First-principles data

4H-SiC, started as P63mc (form 1); SCAN (remark: doubtful: it includes the strain energy of another functional's geometry); structural energy difference relative to the R3m form: -1.56 meV/atom